We ran r²SCAN on Mg6S5Se (C222) and found that its electron effective mass is 0.28 m0.
When wurtzite aluminum arsenide (P6_3mc) (-2% uniaxial strain along [0001]) is calculated with rSCAN, the electron effective mass is 0.31 m0. When unstrained AlAs (zincblende, F-43m) is measured, the electron mass is 0.35 m_e (300 K).
We ran GGA-PBEsol on chalcopyrite AgGaSe2 (I-42d) (+1.5% shear strain between [110] and [001]) (remark: doubtful: the gap is so narrow that the bands may be inverted) and found that its electron effective mass is 0.04 m0.
When C8H10N14O4 (P-1) (+1% biaxial strain in the (001) plane) is calculated with r2SCAN+D4 (remark: doubtful), the electron effective mass is 4.31 m0.
We ran LDA on Li2BaSnO4 (I-42m) and found that its electron effective mass is 0.44 m0.
We ran r²SCAN on Ba2OsN2 (I4/mmm) and found that its electron effective mass is 0.19 m0.
We ran HSE on CaPb2S3 (I4/mmm) and found that its electron effective mass is 0.23 m0.
When C3H20N4O10 (Fmm2) is calculated with r2SCAN+D3(BJ)-ATM, the electron effective mass is 0.63 m0.